DFT results

We ran optB86b-vdW on the MnAl(110) surface (space group Pm-3m) (6.2 Å film) (remark: doubtful: it includes the strain energy of another functional's geometry) and found that its E_surf is 1.99 J/m2.

We ran r2SCAN+D3(BJ)-ATM on Se substituting for O in Sr4IrO6 (space group R-3c) (1 in 24) and found that its theoretical maximum bandgap in the neighbourhood of the Fermi energy is 1.736 eV and its theoretical occupied-unoccupied gap is 0.158 eV.

We ran LDA on the SnTaNbO6(010) surface (space group Cm) (5.8 Å film) and found that its electron affinity χ is 4.38 eV.

We ran r2SCAN+SOC on Ga_Hg in Cu2HgSnS2Te2 (space group Fmm2) (1 in 4) and found that its DOS near EF (about ±0.4 eV) is 0.161 states/eV per atom.

When Rh substituting for Ir in B2 IrAl (space group Pm-3m) (1 in 16) is calculated with PBEsol, the DOS near EF (about ±0.4 eV) is 0.348 states/eV per atom.

When Ti2W2C3 (space group C2/m) is calculated with HISS, the DOS near EF (about ±0.2 eV) is 0.261 states/eV per atom.

We ran HSE06 on Sr_V in L12 VPt3 (1 in 8) (remark: doubtful) and found that its cell spin magnetic moment is 7.21 Bohr magnetons.

We ran r2SCAN+SOC on the (110) surface of NpTe (space group Fm-3m) (10.8 Å film) and found that its maximum local spin moment is 4.179 Bohr magnetons and its maximum absolute m_orb over all atomic sites is 1.582 Bohr magnetons.

We ran HSE12 on ZrW6B7 (space group C2/c) (far pair) and found that its DOS near EF (about ±0.4 eV) is 0.277 states/eV per atom.

We ran PBEsol on the Ta2Co3Sn(10-10) surface (space group P63/mmc) (12.9 Å film) and found that its DOS near EF (about ±0.2 eV) is 1.287 states/eV per atom.

When the Ti2Te3(010) surface (space group C2/m) (5.6 Å film) is calculated with r²SCAN, the E_surf is 0.69 J/m2.

When neutral Mg_Pd (site 4 of 4) in MgTi2Pd9 (space group P4/mmm) (48-atom cell, from the pure elements) is calculated with r²SCAN, the formation enthalpy is -0.58 eV.